First-principles data

Q: What does RPBE give for a cluster of 6 Bi atoms on W(110) precovered with 0.5 ML of O at threefold sites in a (2×1) pattern (minimum-energy configuration found, non-reacted with the surface) (remark: the same calculation in r2SCAN+rVV10 missed its lab check; a larger cell may hold a lower, longer shape; the flat form isn't level)?
A: The E_4 + E_2 − EN (adsorbed clusters, N the total number of atoms) is -0.10 eV.

Task: estimate the rev-vdW-DF2 result for an adsorbed magnesium cluster of 6 atoms on clean GaAs(110) (minimum-energy configuration found, non-reacted with the surface) (remark: the same calculation in r2SCAN+rVV10 missed its lab check; a larger cell may hold a lower, longer shape; the flat form isn't level).
Answer: E_4 + E_2 − EN (adsorbed clusters, N the total number of atoms) 0.74 eV

Q: What does rev-vdW-DF2 give for a 6-atom Mn cluster on bare Si(100), with buckled dimers (p(2×2)) (lowest form found, unreacted with the surface) (remark: the same calculation in r2SCAN+rVV10 missed its lab check; an atom lies within the surface; includes a change of depth between the clusters; the flat form isn't level)?
A: The E_4 + E_2 − EN (adsorbed clusters, N the total number of atoms) is 0.93 eV.

Q: What does r2SCAN+rVV10 give for an adsorbed cobalt cluster of 6 atoms on clean RuAl(110) (minimum-energy configuration found, non-reacted with the surface) (remark: this method missed its lab check; a larger cell may hold a lower, longer shape; the program warned about an electronic state; the slab's magnetism may be an artefact; a cluster changed between flat and heaped in this method)?
A: The E_4 + E_2 − EN (adsorbed clusters, N the total number of atoms) is 1.22 eV.